DFT results

[r²SCAN+rVV10] tetragonal MnMg4Te4S in I-4, tetragonal: root mean square atomic displacement (S, ∥ c, 298 K) = 0.119 angstrom, rms displacement of S perpendicular to c at 298 K = 0.117 angstrom